First-principles data

At the r2SCAN+rVV10 level, Sr₂TiSiO₆ [P2₁2₁2₁] shows a magnetic moment of 0.00 μ_B/atom.

At the r2SCAN level, the zirconium nitride Zr₇N₈ [Cmcm] shows a mean atomic volume of 12.2 A^3/atom.

At the r2SCAN+DMFT at 600 K with a fixed double counting level, the lutetium manganese carbide LuMnC [P4₂/mmc] (double counting: fixed, bands: r2scan, kelvin: 600) shows a magnetic-ion PDOS normalized to the total DOS at the poorer DMFT gap edge (0 when the gap is absent or determined by a wide band) of 0.00 %.

At the r2SCAN level, the silver scandium ruthenium oxide Ag₂ScRuO₅ [P1̄] shows a max. atomic moment of 1.50 μ_B, a magnetic polarization J of 0.00 T and a lowest energy among non-FM spin configurations, referenced to FM of -15 meV per magnetic atom.